We ran ωB97M-V//ωB97X-D3(BJ) on gaseous FeCpH (name: (cyclopentadienyl)hydridoiron) (remark: not checked against measurements) and found that its vertical ionization potential is 8.34 eV, its adiabatic ionization potential with rearrangement of the cation is 7.64 eV, its vertical first electron affinity is 0.75 eV, its AEA is 0.82 eV and its vertical photodetachment energy of the anion is 0.81 eV. When gaseous NF2 (name: nitrogen difluoride) is calculated with r2SCAN-D4//ωB97X-D3(BJ) (remark: not checked against measurements), the vertical ionization potential is 12.02 eV, the adiabatic ionisation potential (AIP) is 11.70 eV, the vertical first electron affinity is 0.12 eV, the AEA is 0.82 eV and the vertical photodetachment energy of the anion is 1.22 eV. We ran PBE0-D3(BJ)//ωB97X-D3(BJ) on gaseous RuMe2 (name: dimethylruthenium) (remark: not checked against measurements) and found that its vertical ionization potential is 7.39 eV, its adiabatic ionisation potential (AIP) is 7.26 eV and its vertical first electron affinity is 0.54 eV. We ran PBE0-D3(BJ)//ωB97X-D3(BJ) on gaseous Mo(O)EtCl (name: chloro(ethyl)oxomolybdenum) (remark: not checked against measurements; a ground state's spin is unsure) and found that its vertical ionization potential is 7.55 eV, its adiabatic ionisation potential (AIP) is 7.39 eV, its vertical first electron affinity is 0.59 eV and its adiabatic electron affinity (rearranged anion) is 2.44 eV. When gaseous SiH2ClBr (name: bromochlorosilane) is calculated with CCSD(T)//ωB97X-D3(BJ), the vertical ionization potential is 11.15 eV and the adiabatic ionisation potential (AIP) is 10.78 eV. We ran PBE0-D3(BJ)//ωB97X-D3(BJ) on gaseous GeCl3(Me-amd) (name: trichloro(N,N'-dimethylacetamidinato)germane) (remark: not checked against measurements) and found that its vertical ionization potential is 8.64 eV, its adiabatic ionisation potential (AIP) is 8.22 eV, its AEA is 1.22 eV and its vertical photodetachment energy of the anion is 2.82 eV. When gaseous c-C5F10 (name: decafluorocyclopentane) is calculated with PBE0-D3(BJ)//ωB97X-D3(BJ), the vertical ionization potential is 12.35 eV and the adiabatic ionisation potential (AIP) is 11.51 eV. We ran PBE0-D3(BJ)//ωB97X-D3(BJ) on gaseous PF5 (name: phosphorus pentafluoride) and found that its vertical ionization potential is 14.75 eV.